crystal, symmetry, case, functional, remark, result
V-Ir compound V₅Ir, Cmmm, "(100) slab, 8.5 Å thick layer", HSE06, -, work function 4.93 eV
YAgZrS₄ (yttrium silver zirconium sulfide), Imma, "neutral yttrium-site vacancy, 28-atom supercell, referenced to the pure elements", LDA, doubtful: it includes the strain energy of another functional's geometry, formation energy 8.95 eV
Rb₂NbCl₆ (rubidium niobium chloride), Fm3̄m, "neutral interstitial helium atom, 36-atom supercell, referenced to the pure elements", PBEsol, -, formation energy 0.34 eV
Ba-Au-Cu compound Ba₂AuCu, Fm3̄m, "(110) slab, 11.0 Å thick layer", HSE12s, -, work function 2.27 eV
MgCd₃S₃Se(010) slab, Cm, 4.1 Å thick layer, PET-OMAD-S (machine-learned potential), -, surface energy 0.38 J/m2
InB₃P₂As₂, Amm2, "tellurium incorporated on the arsenic sublattice, 1 out of 18", r2SCAN+SOC, -, density of states within about 0.4 eV of the Fermi level 0.116 states/eV per atom
VMn₃Te₈ (vanadium manganese telluride), R3̄m, "2D sheet, number of layers: 1", r²SCAN, doubtful: it includes the strain energy of another functional's geometry, formation energy -0.39 eV/atom
Li₂CaI₄ (lithium calcium iodide), C2/m, "(110) slab, 4.3 Å thick layer", TASK, -, electron affinity 1.03 eV